Simulation summary

According to DFT (PBEsol), GdLaPd4 (space group F-43m) (+2% biaxial strain in the (001) plane) (remark: doubtful) has a density of states within about 0.2 eV of the Fermi level of 0.466 states/eV per atom and a spin polarisation near the Fermi level of -30.68 %.
At the MACE-MPA-0 (machine-learned potential) level, AlGaO₃ (space group #155) (in the unit cell of InAlO₃) shows an elastic constant C44 of 40.85 GPa, a Poisson's ratio (Hill average) of 0.271, a longitudinal speed of sound in a polycrystal of 6.411 km/s, a transverse speed of sound in a polycrystal of 3.593 km/s and an elastic Debye temperature of 537.9 K.